DFT results

Within r2SCAN, F6Na2Np in Immm is found to have a cell volume per atom of 13.7 Å3/atom.
Within r2SCAN, AcCuNb2O7 in P4/mmm is found to have a cell volume per atom of 16.4 Å3/atom.
Within r2SCAN, AuO2 in P2/m is found to have a cell volume per atom of 12.9 Å3/atom.
NaY2CuS4 in R3m was studied in r2SCAN, where its cell volume per atom equals 21.4 Å3/atom.